First-principles data

compound	space group	case	method	remark	result
TiNi₂Si₂	Fmmm	-	r2SCAN	-	density of states within about 0.4 eV of the Fermi level 0.652 states/eV per atom; highest zone-centre vibration of the computed cell 554.8 cm⁻¹
In4AlAs4Sb	R3m	-	r2SCAN	-	calculated band gap 0.2 eV
RbKCa2Sb2	P4mm	-	r2SCAN	-	electron effective mass 0.69 m_e
β-Sn	I41/amd	+0.5% uniaxial strain along [001]	PET-MAD-S 1.6 (machine-learned potential)	-	lowest optical phonon at the zone centre (negative if imaginary) 40.52 cm⁻¹
Cd₃ZnSeTe₃	Cm	-	PBEsol	-	formation energy -0.4 eV/atom
Li₂CdI₄	Cmmm	-	r2SCAN	-	density 4.723 g/cm³; mean distance to the nearest neighbour 3.011 Å; lattice constant a 8.577 Å; lattice constant b 12.15 Å; lattice constant c 4.276 Å; mean distance from Li to its 6 nearest neighbours 3.032 Å
Hf₄C	Pm3̄m	-	PBEsol	without LO-TO splitting	highest zone-center phonon 532 cm-1
Al4SnAs2Se	I-42m	-	PET-MAD-S 1.6 (machine-learned potential)	-	formation energy -0.4 eV/atom
ordered Sc₀.₅Al₀.₅N	P3m1	P = 10 GPa	HSE06	-	calculated smallest direct gap 3.206 eV
Cs₃ReO₄	I4̄2m	-	PBEsol	-	volume 23 Å³/atom
AlPtCu₄	F4̄3m	-	PET-OMAD-S (machine-learned potential)	without LO-TO splitting	highest zone-center phonon 393 cm-1
GeTiO₄	Pmc2₁	-	SCAN0	-	calculated smallest direct gap 5.874 eV